| Crystal | Case | Method | Remark | Electron-impact ionization rate constant (Maxwellian EEDF, T<sub>e</sub> = 2 eV) [m³/s] | Electron-impact ionization rate constant (Maxwellian EEDF, T<sub>e</sub> = 3 eV) [m³/s] | Electron-impact ionization rate constant (Maxwellian EEDF, T<sub>e</sub> = 5 eV) [m³/s] | Electron-impact ionization rate constant (Maxwellian EEDF, T<sub>e</sub> = 10 eV) [m³/s] |
|---|---|---|---|---|---|---|---|
| gaseous SiMe3(iBu) | name: isobutyltrimethylsilane | binary-encounter-Bethe (BEB) theory on G0W0 levels//ωB97X-D3(BJ) | not checked against measurements | 4.6e-16 | 4.4e-15 | 3.2e-14 | 1.7e-13 |
| gaseous InH2Me | name: dihydrido(methyl)indium | binary-encounter-Bethe (BEB) theory on G0W0 levels//ωB97X-D3(BJ) | not checked against measurements | 2.7e-16 | 2.1e-15 | 1.3e-14 | 6.4e-14 |
| gaseous ZrF4(NMe3) | name: tetrafluoro(trimethylamine)zirconium | binary-encounter-Bethe (BEB) theory on G0W0 levels//ωB97X-D3(BJ) | not checked against measurements | 1.2e-16 | 1.5e-15 | 1.4e-14 | 9.7e-14 |
| gaseous YCl3(NMe3) | name: trichloro(trimethylamine)yttrium | binary-encounter-Bethe (BEB) theory on G0W0 levels//ωB97X-D3(BJ) | not checked against measurements | 5.4e-16 | 5e-15 | 3.4e-14 | 1.8e-13 |
| gaseous Au(PF3) | name: (trifluorophosphine)gold | binary-encounter-Bethe (BEB) theory on G0W0 levels//ωB97X-D3(BJ) | not checked against measurements | 6.2e-16 | 3.5e-15 | 1.8e-14 | 8.5e-14 |
| gaseous CrO2HEt | name: ethylhydridodioxochromium | binary-encounter-Bethe (BEB) theory on G0W0 levels//ωB97X-D3(BJ) | not checked against measurements | 1.8e-16 | 1.8e-15 | 1.3e-14 | 7.7e-14 |
| gaseous Fe(dmbd)(CO)2 | name: dicarbonyl(2,3-dimethylbutadiene)iron | binary-encounter-Bethe (BEB) theory on G0W0 levels//ωB97X-D3(BJ) | not checked against measurements; a ground state's spin is unsure | 1.1e-15 | 6.4e-15 | 3.6e-14 | 1.8e-13 |
| gaseous AlCl2(dmp) | name: dichloro(3-dimethylaminopropyl)aluminium | binary-encounter-Bethe (BEB) theory on G0W0 levels//ωB97X-D3(BJ) | not checked against measurements | 5.5e-16 | 4.9e-15 | 3.4e-14 | 1.8e-13 |